Simulation summary

CuPt in P4/mmm, neutral hydrogen at an interstitial site, simulation box of 24 atoms by r2SCAN+rVV10 -> density of states within about 0.4 eV of the Fermi level 0.647 states/eV per atom
Co<sub>4</sub>Mn<sub>3</sub>WP<sub>4</sub> in Pm by PBE -> density of states within about 0.4 eV of the Fermi level 0.575 states/eV per atom, spin polarisation near the Fermi level -9.46 %, largest spin moment on one atom 2.917 μB, energy of mixing from CoWP and CoMnP in the Pnma structure 12.21 meV/atom